Simulation summary

Q: What does hybrid DFT (HSE06) give for zinc in an interstitial position in diamond-cubic Ge (at the measured lattice, charge +1, spin 1/2, about Td symmetry, nucleus: Ge with 4 Ge at 2.45 to 2.51 Å and 1 Zn at 2.57 Å, 2.57 Å from the atom with the most spin, mean of 4 alike) (remark: probably depends on the cell's size; the isotropic part lacks core polarization)?
A: The isotropic hyperfine coupling A$_{iso}$ of the ⁷³Ge nucleus is -32.9 MHz and the uniaxial part (A∥ − A$_{iso}$)/2 of the Ge-73 hyperfine tensor is 0.34 MHz.

Q: What does hybrid DFT (HSE06) give for substitutional yttrium on the germanium site in alpha-quartz GeO$_2$ (No. 152) (charge +1, spin 1, about C1 symmetry, nucleus: Ge with 4 O at 1.72 to 1.81 Å, 4.04 Å from the atom with the most spin) (remark: a lower, rearranged state exists; the ground state is unsure; the isotropic part lacks core polarization)?
A: The isotropic hyperfine coupling A$_{iso}$ of the ⁷³Ge nucleus is 9.26 MHz and the uniaxial part (A∥ − A$_{iso}$)/2 of the Ge-73 hyperfine tensor is 0.22 MHz.

Task: estimate the PBEsol on HSE06 geometries result for substitutional silver on the silicon site in zinc-blende SiGe (No. 216) (an ordered alloy, charge +1, spin 1, about Cs symmetry, nucleus: Ge with 3 Si at 2.37 to 2.40 Å and 1 Ag at 2.53 Å, 4.16 Å from the atom with the most spin, mean of 2 alike) (remark: the isotropic part lacks core polarization).
Answer: isotropic hyperfine coupling A$_{iso}$ of the ⁷³Ge nucleus -12.5 MHz and uniaxial part (A∥ − A$_{iso}$)/2 of the Ge-73 hyperfine tensor -4.66 MHz